First-principles data

Q: What does r²SCAN give for HfPt8 [I4/mmm]?
A: The average QTAIM charge of Hf is 2.02 e and the average QTAIM charge of Pt is -0.25 e.

Q: What does r²SCAN give for Sc13Zr3 [Amm2]?
A: The average QTAIM charge of Sc is 0.58 e and the average QTAIM charge of Zr is -2.37 e.

Task: estimate the r2SCAN+rVV10 result for hexagonal BiBaNa [No. 189].
Answer: average QTAIM charge of Na 0.77 e, average QTAIM charge of Ba 1.23 e and average QTAIM charge of Bi -2.00 e

Q: What does r²SCAN give for Lu3C2H [Immm]?
A: The average QTAIM charge of Lu is 1.76 e, the average QTAIM charge of C is -2.25 e and the average QTAIM charge of H is -0.77 e.

Q: What does r²SCAN give for hexagonal ThSi$_{2}$ (thorium disilicide) [No. 191]?
A: The average QTAIM charge of Th is 1.66 e and the average QTAIM charge of Si is -0.83 e.

Task: estimate the r2SCAN+rVV10 result for rhombohedral Bi$_{2}$ZnRb$_{2}$Cs$_{2}$ [No. 166].
Answer: average QTAIM charge of Cs 0.68 e, average QTAIM charge of Rb 0.73 e, average QTAIM charge of Zn -0.16 e and average QTAIM charge of Bi -1.33 e

Q: What does r²SCAN give for monoclinic Ga$_{2}$Cu$_{6}$Mn [No. 12]?
A: The average QTAIM charge of Mn is 0.67 e, the average QTAIM charge of Cu is -0.17 e and the average QTAIM charge of Ga is 0.18 e.

Task: estimate the r²SCAN result for MgIrAsO6 [P-31c].
Answer: average QTAIM charge of Mg 1.79 e, average QTAIM charge of Ir 2.04 e, average QTAIM charge of As 2.82 e and average QTAIM charge of O -1.11 e